With r²SCAN+rVV10, we obtain for P42/nmc-phase HfO2 whose cation sites are 6.25% Y and whose O sites are 1.56% vacant, the vacancies compensating the dopant (lattice-matched to the polar phase's (001) plane under +1% biaxial strain, own minimum-energy orientation, cation disorder from a single Hf30Y2O63 SQS) (remark: this method missed its lab check; the tetragonal cell is distorted, and is tetragonal only on average) an energy difference from the polar Pca2_1 film, E − E_film(Pca2_1) of 38.2 meV per formula unit.
With GGA-PBEsol, we obtain for randomly distributed Nb_Al substitutional defects in intermetallic RuAl (Pm-3m, No. 221) (concentration 6% on the aluminum sublattice, 2.8 per 100 sites overall) a ρ_calc of 8.19 g/cm^3 and a ΔV/V0 vs. the defect-free crystal with equal site count (uncertainty ≥ 0.5 percentage points) of 1.2 %.
Calculations on a Sn atom (bonded to 4 N, and to O of the surface) of intact adsorbed Sn(NMe2)4 on HfO2(-111) (monoclinic, hydroxylated, 2.3 terminal OH nm⁻² + 2.3 bridging OH nm⁻²) (adsorption density 0.76 nm⁻²) with HSE06 ΔSCF on r²SCAN+rVV10 geometries (remark: not checked against measurements; at best metastable, as a reacted form is lower) yield a Sn 3d5/2 core-level shift vs. Sn bonded to 4 N in gas-phase tetrakis(dimethylamido)tin of -0.20 eV.
Calculations on a vdW heterobilayer (top layer CdCl2, bottom layer ZrSe2, 0° twist, AbC AbC stacking) (stacking listed bottom to top, anions in uppercase, layers strained to a common in-plane lattice constant) with rev-vdW-DF2 (remark: not checked against measurements) yield a calculated band gap Eg of 0.48 eV.
Calculations on the reaction Co* + CH3COOH(g) → Co(CH3COO)* + H* (on O) at a top Co atom (originally bonded to 5 O) on bare (100) facet of CoO (surface unit cell of 1.42 nm²) with rev-vdW-DF2//r²SCAN+rVV10 (remark: not checked against measurements; its electronic state is in doubt) yield a ligand uptake energy (negative = exothermic) of -1.38 eV.
With DD-RSH-CAM, we obtain for P on Se's site in MgZnSe2 (P-4m2) (an ordered alloy) (remark: this method missed its lab check on levels) a ZPL position for electron capture by a center of charge 0 of 2.32 eV, a lattice relaxation energy for electron capture by the 0 charge state of 0.58 eV, an avg. phonon energy (e⁻ capture at q = 0) of 33 meV, a Huang–Rhys factor (lower bound) for electron capture in the 0 charge state of 17.3, a classical ΔEb for nonradiative electron capture at charge 0 of 1.32 eV and a PL peak position for radiative electron capture by the 0 charge state of 1.74 eV.
With r²SCAN, we obtain for Al substituting for the Si atom at a dangling-bond site (three C back bonds) near the interface between SiO2 and the polar faces of 4H-SiC (4H-SiC(0001) Si-face/SiO2, interface no. 1, 0.8 Å on the semiconductor side) (remark: one site in one model; not checked against measurements) a passivation reaction energy (negative if exothermic) exchanging atoms with fcc Al and Si (Fermi level at mid-gap of 4H-SiC) of -0.98 eV.
With HSE06 on r²SCAN geometries, we obtain for an O atom (bonded to 3 In; 3.19 Å from the defect) at an O vacancy with one H 4.0 Å away (charge -1; as H on metal; the missing O was bonded to 2 In and 1 Ga; the metals nearest to the vacant site are Zn at 1.7 Å, In at 2.0 Å, In at 2.5 Å, Zn at 3.0 Å and Ga at 3.5 Å) in a-InGaZnO4 (cooling rate 270 K/ps) (remark: such values missed their lab check; a learned potential made the glass; it may ionize in a larger cell; metals trap two of the electrons, and in HSE06 such forms are almost never as stable as charge +1) an electric quadrupole coupling constant C_Q of the O-17 nucleus of 4.00 MHz.
Calculations on an O atom (bonded to 1 In and 3 Zn; 3.68 Å from the defect) at interstitial H (charge -1; as H on metal; nearest metals Zn at 1.7 Å, Zn at 1.7 Å, Zn at 2.6 Å, Zn at 2.7 Å and Zn at 2.9 Å) in a-In-Zn-O (cation ratio In:Zn = 1:2) with HSE06 on r²SCAN geometries (remark: such values missed their lab check; a learned potential made the glass; usually not the lowest form at this charge; includes a lasting rearrangement of the glass) yield an electric quadrupole coupling constant C_Q of the O-17 nucleus of -1.28 MHz.
Calculations on beryllium hopping between interstitial positions in W (Pm-3n, No. 223) with r²SCAN yield a q_Bader(Be) at the transition state of 1.31 e, a magnetic moment of Be at the transition state of 0 Bohr magnetons, a V_rel (saddle point) of 10.2 Å3 and a nearest beryllium-tungsten distance at the transition state of 2.00 Å.
Calculations on the reactant complex of the gas-phase ligand exchange Sc(Me-amd)Cp2 + AlCl3 → Sc(Me-amd)CpCl + AlCpCl2 (singlet; Me-amd: N,N'-dimethylacetamidinate) with ωB97M-V//ωB97X-D3(BJ) (remark: not checked against measurements) yield an enthalpy relative to the separated reactants at 298 K of -181.9 kJ mol⁻¹.
Calculations on the reaction CHCHCC(O)CH2CH2CC* + O* → CCHCC(O)CH2CH2CC* + OH* on Ir(100) with RPBE//rev-vdW-DF2 yield a ΔE‡ from the separately adsorbed reactants of 0.95 eV.
Calculations on an O vacancy near the interface of amorphous Al2O3 on β-Ga2O3(-201) (1.0 Å into the amorphous Al2O3 from interface 2) with TASK (remark: one site in one model; a metastable level in HSE06; the same calculation in HSE06 missed its lab check) yield a Fermi-level position of the +1/0 charge-state crossover above the β-Ga2O3 VBM of 3.53 eV.
Calculations on the decomposition of SiHBr2* to SiBr2* and H* on the Sc/Si-terminated (010) surface of ScSi indexed with c < a < b with r²SCAN+rVV10//rev-vdW-DF2 (remark: the same calculation in rev-vdW-DF2 missed its lab check; an adsorbate has partly split; only an estimate, as no saddle converged) yield an energy barrier for the surface reaction from the adsorbed initial state of 0.28 eV.
Calculations on the Si–Ge bond oxidation reaction between SiH(GeH3)2-GeH3 (cluster representation of SiGe) and the aqueous H2O2/NH3 system (stepwise oxidation mechanism, with 3 additional explicit waters, etchant as a preformed complex at 1 M) with r²SCAN-D4/SMD//B3LYP-D4 (remark: this method missed its lab check; ωB97M-V's barriers for Ge and SiGe are far above those from measured etch rates) yield an activation free energy at 25 °C (largest rise from the reactants or any earlier minimum) of 59.0 kJ mol⁻¹ and a log10 k (Eyring, per bond, k in s⁻¹, 25 °C, 1 M preassociated etchant) of 2.5.
Calculations on an O atom (neighbours Ga at 1.84 Å (which has 4 O), Ga at 1.85 Å (3 O), Zn at 2.04 Å (4 O); 4.84 Å from the defect) at an O vacancy holding one H (charge 0; as H on metal; the missing O was bonded to 2 Ga and 1 Zn; nearest metals Ga at 1.6 Å, Zn at 1.8 Å, Ga at 3.0 Å, Zn at 3.3 Å and Ga at 3.4 Å) in a-Ga-Zn-O (cation ratio Ga:Zn = 2:1) with r²SCAN (remark: not checked against measurements; a learned potential made the glass; this form is never the stable one in HSE06) yield a ¹⁷O isotropic hyperfine coupling constant of -46.1 MHz, a ¹⁷O hyperfine principal value (smallest in magnitude) of -30.6 MHz, a ¹⁷O hyperfine principal value (intermediate in magnitude) of -30.9 MHz and a ¹⁷O hyperfine principal value (largest in magnitude) of -76.7 MHz.